DFT results

formula	space group	method	remark	result
SnSbO4	I41md	r2SCAN	-	permittivity at 633 nm (ε1) 4.4; permittivity at 633 nm (ε2) 5.5
Ca4YIn5	P4/mmm	r2SCAN	-	states at the Fermi level per eV per atom of its element (Ca 3d) 0.29; states at the Fermi level per eV per atom of its element (Y 4d) 0.79; states at the Fermi level per eV per atom of its element (In 5s) 0.042; states at the Fermi level per eV per atom of its element (In 5p) 0.39
AgIn	P21/m	r2SCAN	-	field gradient Vzz (Ag) 5.54 ×10²¹ V/m²; field gradient's asymmetry (Ag) 0.03; field gradient Vzz (In) 3.77 ×10²¹ V/m²; field gradient's asymmetry (In) 0.72; quadrupole coupling size (In) 70.3 MHz; highest NQR line (In) 11.2 MHz
C14H12O8SZn	P2/c	r2SCAN+rVV10 shifted to the HSE06 gap	-	onset of direct absorption at 1 per μm 4.37 eV; calculated onset above band gap 0.00 eV; onset of direct absorption at 10 per μm 4.40 eV; direct absorption at 589 nm 0.00 per μm; efficiency of an ideal solar cell 0.5 μm thick by direct absorption 0.0 %
Cu2GeSe4	I-42m	r2SCAN	-	colour CIELAB (L*) 48; colour CIELAB (a*) -11; colour CIELAB (b*) -1; colour CIELAB (C*) 11
GaCr5S8	Cm	r2SCAN	-	volume 18.3 Å³/atom
PdPtAu14	Amm2	r2SCAN	-	nearest neighbours (Au–Au) 2.84 Å; nearest neighbours (Pd–Au) 2.85 Å; nearest neighbours (Pt–Au) 2.85 Å
SrAg(SO4)2	P-1	r2SCAN shifted to the HSE06 gap	-	refractive index at long wavelengths 1.90; electronic permittivity 3.62; refractive index at 589 nm 2.42; birefringence at long wavelengths 0.337; birefringence at 589 nm 1.222; onset of direct absorption at 1 per μm 2.15 eV
CaAu8Al2	C2/m	r2SCAN	-	quadrupole coupling size (Al) 3.76 MHz; highest NQR line (Al) 1.00 MHz
NiPdTe6	R-3	r2SCAN+rVV10	-	elastic constant (C15) 2.2 GPa
CaPdZn4	F-43m	r2SCAN	-	wavelength (dip in reflectance) 400 nm; reflectance (dip in reflectance) 48 %
Ra2AcNbO6	C2/m	r2SCAN	-	electrons per atom (filled shells, O 2p) 5.0; band centre from the valence band top (filled shells, O 2p) -1.51 eV
Li4PmTm3Te8	R-3m	r2SCAN+rVV10	-	volume 28.2 Å³/atom
Ca3Zn6Sn5	Pmmn	r2SCAN	-	states at the Fermi level 0.29 per eV per atom
Sc5Rh6Zn	Immm	r2SCAN	-	colour CIELAB (L*) 74; colour CIELAB (a*) 5; colour CIELAB (b*) 14; colour CIELAB (C*) 15
EuYbH2I2	P4mm	r2SCAN+rVV10 shifted to the HSE06 gap	-	refractive index at long wavelengths 2.17; electronic permittivity 4.70; refractive index at 589 nm 2.30; birefringence at long wavelengths 0.052; birefringence at 589 nm 0.069; onset of direct absorption at 1 per μm 2.79 eV
Po	Pm-3m	r2SCAN+rVV10	metallic, and in good metals electrons carry most of the heat	bulk over shear modulus 5.88; longitudinal sound speed 2.61 km/s; transverse sound speed 0.97 km/s; mean sound speed 1.10 km/s; Debye temperature 99 K; minimum lattice thermal conductivity 0.23 W/(m K)
schafarzikite-type MnSb2O4	-	r2SCAN+U shifted to the HSE06 gap	-	calculated onset above band gap 0.15 eV; onset of direct absorption at 10 per μm 3.65 eV; direct absorption at 589 nm 0.00 per μm; efficiency of an ideal solar cell 0.5 μm thick by direct absorption 4.8 %
PbCuO2Cl	Cmcm	r2SCAN	-	nearest neighbours (Cu–O) 1.82 Å; nearest neighbours (Pb–O) 2.55 Å; nearest neighbours (Pb–Cl) 3.05 Å
Y4GeO8	Pnma	r2SCAN	-	mean electron effective mass 0.55 m_e
Ag3Zn	I4/mmm	r2SCAN	-	states at the Fermi level per eV per atom of its element (Ag 4d) 0.040; states at the Fermi level per eV per atom of its element (Zn 3d) 0.004
Tb2Mg3Ni2	Cmmm	r2SCAN	-	width of hyperbolic range 0.00 eV; mean interband ε2 from 800 to 2500 nm 42
PbTi(BO3)2	R-3	r2SCAN	-	hole mass (in the ab plane) 2.8 m_e; hole mass (along c) 2.7 m_e
Rb3WF8	Cmc21	r2SCAN+U	-	site moments (W) 0.48 μB